Computed values

We ran harmonic transition-state theory on r²SCAN+rVV10//rev-vdW-DF2 on the decomposition of TaF5* to TaF4* + F* over silicon-terminated TaSi2(10-12) with preadsorbed hydrogen (13.8 atoms/nm²) (supercell area of 1.53 nm²) (remark: the same calculation in rev-vdW-DF2 missed its lab check on clean surfaces' barriers; the layer rearranges into a higher form than its reference, and a lower one may exist; may be too fast, as any rise to the separated fragments isn't counted) and found that its log₁₀ of the forward rate constant k_f (s⁻¹) at 200 °C is 3.8, its log₁₀ of the forward rate constant k_f (s⁻¹) at 300 °C is 5.2, its log₁₀ of the forward rate constant k_f (s⁻¹) at 400 °C is 6.2 and its log10 of the unblocked reaction probability per gas-surface encounter at 300 °C (no blocking by the layer) is -5.5.

When zinc-blende Al0.67Sc0.33N co-doped with 8.33% Si on the cation sublattice and 8.33% C on the anion sublattice (fully relaxed Al28Sc16Si4C4N44 supercell, one special quasi-random structure) is calculated with r²SCAN+rVV10 (remark: not checked against measurements), the lattice parameter a is 4.529 angstrom.

When a vacant O lattice site in rutile GeO2 (charge state 0, orientational average) is calculated with PBEsol (partly with r²SCAN force constants) + T-matrix and Boltzmann transport (remark: the same calculation in r2SCAN missed its lab check; a lower structure may have been missed; this charge state may not be the stable one), the threshold defect concentration (10% decrease in lattice thermal conductivity κ_lat, 300 K) is 1.7e+19 cm^-3 and the threshold defect concentration (50% decrease in lattice thermal conductivity κ_lat, 300 K) is 2.8e+20 cm^-3.

We ran rev-vdW-DF2 on an ordered monolayer of the alkyne C12H5F17 (R-C≡CH → RCC* + ½ H2, R = 1H,1H,2H,2H-perfluorodecyl) on bare (110)-oriented tantalum surface (2.61 molecules/nm², 1 per cell) and found that its number of gauche dihedrals in the tail chains is 1 per cell, its mean molecule–substrate bond count is 6 per molecule and its average length of the bonds between the molecule's carbon and surface tantalum is 2.23 angstrom.

When Ti-site Ni (Ni_Ti) in anatase TiO2 (charge -1, spin 1/2, about D2d symmetry, nucleus: O with 2 Ti at 1.86 to 1.93 Å and 1 Ni at 1.98 Å, 1.98 Å from the atom with the most spin, mean of 4 alike) is calculated with HSE06, the p-orbital spin population in the atom's PAW sphere is 0.021 electrons.

When a rearranged form of amorphous HfO2 with F, after adsorbing 5.0 HF per nm² (1.20 nm² cell) is calculated with r²SCAN+rVV10 (remark: a rebuilt layer, which a real surface needn't reach; from a provisional projection; one patch of a glass that a learned potential made), the ICOHP_avg,before of retained F–Hf back bonds for surface F that ends up bonded to 1 added H is -4.32 eV and the ICOHP_avg,after of retained F–Hf back bonds for surface F coordinated by 1 added H is -3.68 eV.

We ran optB88-vdW//rev-vdW-DF2 on the decomposition of Si2H6* to SiH3SiH2* + H* over silicon-terminated NiSi2(111) with preadsorbed nickel (15.6 atoms/nm²) (supercell area of 1.15 nm²) (remark: the same calculation in rev-vdW-DF2 missed its lab check on clean surfaces' barriers; the surface itself rearranges; it binds differently on the clean surface) and found that its E_TS(covered) − E_TS(clean), both relative to the gas phase is -1.72 eV.

We ran PBEsol on HSE06 geometries on a Ge vacancy (charge -2; 0.7 Å into the Si0.5Ge0.5 from the interface; nearest its centre are Si at 1.0 Å, Si at 2.1 Å and Si at 2.1 Å) in a stack of pseudomorphic Si0.5Ge0.5 on Si(001) (remark: atoms' shifts narrowly missed their lab check; one small model of the interface) and found that its initial-state ΔBE(Si 2p) due to the defect (avg. of 2 atoms, 3.7 Å from defect center) is -0.23 eV, its defect-induced initial-state ΔE_B(Ge 2p) for one atom at a distance of 3.7 Å from the defect center is -0.31 eV, its initial-state ΔBE(Si 2p) due to the defect (avg. of 2 atoms, 3.8 Å from defect center) is -0.46 eV, its initial-state ΔBE(Si 2p) due to the defect (avg. of 2 atoms, 3.9 Å from defect center) is -0.51 eV, its defect-induced initial-state ΔE_B(Ge 2p) for one atom at a distance of 3.9 Å from the defect center is -0.44 eV and its defect-induced initial-state ΔE_B(Si 2p) for one atom at a distance of 4.0 Å from the defect center is -0.49 eV.

When the gas-phase ligand exchange RhCl3 + SiH3N(CH3)2 → Rh(N(CH3)2)Cl2 + SiH3Cl is calculated with ωB97X-D3(BJ), the bond distance d(Si–N) (reactant 2, reacting bond) is 1.72 angstrom, the Mayer's bond order for the reacting silicon-nitrogen bond in the second-listed reactant is 1.11 and the Hirshfeld (stockholder) charge of silicon in the second reactant is 0.34 e.

We ran r²SCAN on a Mg–vacancy defect pair (Mg_B–Va_N) in hexagonal BN (at the measured lattice, charge -2, atom: Mg with 3 N at 1.92 to 2.34 Å and 2 B at 2.29 to 2.30 Å, part of the defect) (remark: the vacancy's electrons may be shared out unevenly) and found that its ground-state partial charge on magnesium from Bader analysis is 1.56 e.

When the gas-phase dissociative ionization e⁻ + Y(NMe2)2(OH) → Y(NMe2)(OH) + NMe2⁺ (rearranged) + 2 e⁻ is calculated with B2GP-PLYP-D3(BJ)//ωB97X-D3(BJ) (remark: not checked against measurements), the 0 K thermochemical threshold energy is 9.25 eV.

We ran rev-vdW-DF2//r²SCAN+rVV10 on the reaction InMe3 → InMe2* + Me* (dissociative adsorption) on O-precovered Mo(110) (0.5 ML, 3-fold hollows, 2×1 overlayer) (1.12 nm² supercell) (remark: not checked against measurements) and found that its E_ads of the unreacted molecule (negative = bound) is -0.78 eV, its energy change on going from the separated reactants to the product is -1.66 eV and its best-site reaction energy, separated reactants to product (best of the sites found) is -1.82 eV.

We ran rev-vdW-DF2 on an ordered monolayer of C6H6O (R-OH → RO* + H*, R = phenyl, H* on a surface anion) on bare GaN(10-10) (3.04 molecules per nm², 1 per cell) and found that its mean molecule–substrate bond count is 1 per molecule and its distance from the adsorbed molecule's O to the surface Ga it is bonded to is 1.90 angstrom.

We ran HSE06 on F at an O vacancy near the interface of SiO2 with relaxed Si0.5Ge0.5(001) (0.0 Å into the a-SiO2 from interface 1) (remark: one site in one model; its depth differs with its charge) and found that its spin-only total magnetic moment of the supercell, charge state 0 is 1 Bohr magnetons, its nearest-neighbour distance of the F atom (F–Si), q = 0 is 1.591 angstrom, its IAO charge on the fluorine atom (q = 0) is -0.54 e and its Hirshfeld spin population of the most spin-polarized atom, Si, charge state 0 is 0.53 Bohr magnetons.

We ran r²SCAN on an O atom (bonded to 4 In; 3.74 Å from the defect) at an O vacancy holding one H (charge +1; as H on metal; the missing O was bonded to 1 In, 1 Ga and 1 Zn; nearest metals Ga at 1.8 Å, Zn at 2.0 Å, In at 2.2 Å, In at 3.3 Å and In at 3.7 Å) in amorphous oxide with a metal composition of In:Ga:Zn = 10:1:1 (remark: not checked against measurements; a learned potential made the glass; the structure isn't a minimum in HSE06; without the cell's charged background, about 0.2 eV higher per unit of positive charge; with the core hole its sign may differ) and found that its O 1s BE shift (initial state only) vs. mean O BE of the defect-free film is 0.27 eV and its initial-state O 1s core-level shift (CLS) from the same atom's binding energy in the pristine structure is 0.02 eV.

We ran RPBE on an isolated Ag adatom at a close-packed step edge of Al(100) (remark: the same calculation in r2SCAN+rVV10 missed its lab check on metal adatoms) and found that its adsorption energy at the base of the step, with respect to an isolated atom (negative means binding) is -2.227 eV.

When an O atom (in C4H12NO3Si; bonded to 2 O) of the adsorbed product of the step O-SiMe2(NMe2)* + O3 → O-SiMe(NMe2)(OOOMe)* (earlier: SiMe2(NMe2)2 binds at O-H and loses NMe2 as HNMe2) on (101) surface of α-cristobalite SiO2 with a single-silanol density of 4.9 nm⁻² (adsorption density 0.61 nm⁻²) is calculated with HSE06 ΔSCF on r²SCAN+rVV10 geometries (remark: its lab check passed, but had no case like this; the product may have lower forms; less sure, as electrons probably drifted into a level that the hole pulls down), the O 1s BE (vs. E_vac of the adsorbate-free surface, one-point calibration to experiment) is 540.26 eV and the E_B(O 1s) − E_B(substrate O 1s) is 2.31 eV.

When the S_O substitutional defect near the interface of amorphous Al2O3 on 1L MoS2 (site in the amorphous Al2O3 film, 6.6 Å off interface 1, CN = 3 (Al)) is calculated with HISS (remark: one site in one model; shallow levels aren't counted; includes a wider rearrangement of the stack), the q_stable at E_F = E_V(monolayer MoS2) is 2 e and the energetically favored charge state for a Fermi energy at the bottom of the conduction band of single-layer MoS2 is 0.00 e.

We ran GGA-PBEsol on W at a Ru site of the [-111] Σ7 (321) symmetric tilt grain boundary in RuAl with the CsCl structure (A = 1.00 nm² per solute) (remark: not checked against measurements) and found that its segregation energy at the most stable site, relative to a substitutional site in bulk RuAl (negative = favorable segregation) is -0.62 eV.

We ran r²SCAN on HSE06 geometries on Fe on Si's site in zinc-blende SiGe (F-43m) (an ordered alloy, charge 0, spin 2, about C3v symmetry, nucleus: Ge with 3 Si at 2.38 to 2.41 Å and 1 Fe at 2.43 Å, 2.43 Å from the atom with the most spin, mean of 3 alike) (remark: a mean over unlike nuclei or directions) and found that its spin-up minus spin-down electron count in the atom's Voronoi cell is 0.085 electrons.

When the gas-phase abstraction SiCl(CH3)3 + F → SiCl(CH2)(CH3)2 + HF is calculated with PW6B95-D3(BJ) on a saddle from the learned potential OrbMol-v2 (remark: not checked against measurements; DFT didn't confirm this saddle), the E_elec(TS) − E_elec(separated reactants) on the doublet surface is -4.9 kJ mol⁻¹.

When the reaction Ir(cyclo[CCH2CH2CHCHCH2CH2CH])* → Ir* + cyclo[CCH2CH2CHCHCH2CH2CH]* on Ir(111) precovered with 3.9 N per nm² (1.03 nm² cell) is calculated with harmonic transition-state theory on optB88-vdW//rev-vdW-DF2 (remark: the same calculation in rev-vdW-DF2 missed its lab check on clean surfaces' barriers; the layer rearranges into a higher form than its reference, and a lower one may exist; a lower path may have been missed; DFT didn't follow the whole path; the saddle is mainly another motion than the bond's breaking), the log10 of the reverse rate coefficient in s⁻¹ per surface site at 300 °C, for unit coverages of the reacting species is 1.4.

We ran r²SCAN on an In atom (bonded to 6 O; 3.91 Å from the defect) at interstitial H (charge -1; as H on metal; nearest metals Zn at 1.6 Å, In at 1.9 Å, In at 3.1 Å, In at 3.3 Å and Zn at 3.5 Å) in amorphous oxide with a metal composition of In:Ga:Zn = 2:1:3 (remark: not checked against measurements; a learned potential made the glass; usually not the lowest form at this charge; without the cell's charged background, about 0.2 eV higher per unit of positive charge; with the core hole its sign may differ) and found that its In 1s BE shift (initial state only) vs. mean In BE of the defect-free film is 0.14 eV and its initial-state In 1s core-level shift (CLS) from the same atom's binding energy in the pristine structure is -0.01 eV.

We ran LAK on r²SCAN geometries on an In atom (bonded to 6 O; 3.75 Å from the defect) at interstitial H (charge -1; as H on metal; nearest metals Zn at 1.9 Å, In at 1.9 Å, In at 2.1 Å, In at 3.1 Å and In at 3.2 Å) in amorphous In-Ga-Zn oxide (In:Ga:Zn = 3:1:1) (remark: such values missed their lab check, which had only other elements; a learned potential made the glass; usually not the lowest form at this charge; includes a lasting rearrangement of the glass) and found that its nuclear quadrupole interaction constant C_Q(¹¹⁵In) is 228 MHz.